DFT results

* Pt4SeS3 (P-4m2): DFT-r2SCAN electronic dielectric permittivity ε_el (r2SCAN meta-GGA) 13.19
* CdGa2SnAs4 (I-42m), Nb on Sn's site: the study of a defect in HSE06 (with r²SCAN+rVV10's lattice and size correction) depth of the deepest CTL from the closest band edge (HSE06 hybrid functional) 0.17 eV, HSE06 depth of the Nb donor level below the CBM 0.47 eV
* NiAs-type RhBi (P6₃/mmc, No. 194): r²SCAN+rVV10 calculated density 12.49 g/cc, formation energy ΔE_cp relative to the most competing phases -27 meV per atom, atomization energy per atom 4.39 eV atom⁻¹, electronic DOS g(E_F) 0.57 per eV per atom [lab value: density = 12.65 g/cm³ (pycnometric)]
* Cu₂MnGeSe₄ (Pmn2₁, No. 31): DFT-r2SCAN heat of formation -0.45 eV atom⁻¹
* Ti₃₅W (P-6m2, No. 187): DFT-r2SCAN calculated density 4.98 g/cc, formation energy ΔE_cp relative to the most competing phases 48 meV per atom, atomization energy per atom 4.74 eV atom⁻¹, electronic DOS g(E_F) 0.99 per eV per atom
* Ti₈N₈H (F-43m, No. 216), NSP calculation: DFT-r2SCAN calculated density 5.33 g/cc, atomization energy per atom 6.28 eV atom⁻¹, electronic DOS g(E_F) 0.414 per eV per atom
* TaVGeC (P63mc): DFT-r2SCAN mean atomic volume 13.0 Å³ per atom
* Cd11Zn4AuTe16 (I-42m): r²SCAN+rVV10 heat of formation -0.46 eV atom⁻¹